DFT results

baddeleyite-type HfO2, sulfur–copper complex (S_O–Cu_i), +1 charge state, on the oxygen site with 3 hafnium neighbors between 2.04 and 2.14 Å
functional: r²SCAN
remark: such values missed their lab check
defect-induced change in the 1s binding energy of one oxygen atom 3.0 Å from the center of the defect (initial-state model, relative to the perfect crystal): 0.03 eV
defect-induced change in the 1s binding energy of one oxygen atom 3.4 Å from the center of the defect (initial-state model, relative to the perfect crystal): 0.10 eV
defect-induced change in the 1s binding energy of one oxygen atom 3.5 Å from the center of the defect (initial-state model, relative to the perfect crystal): 0.13 eV
defect-induced change in the 1s binding energy of one oxygen atom 3.6 Å from the center of the defect (initial-state model, relative to the perfect crystal): 0.29 eV
defect-induced change in the 1s binding energy of one oxygen atom 4.1 Å from the center of the defect (initial-state model, relative to the perfect crystal): 0.36 eV
defect-induced change in the 1s binding energy of one oxygen atom 4.2 Å from the center of the defect (initial-state model, relative to the perfect crystal): 0.34 eV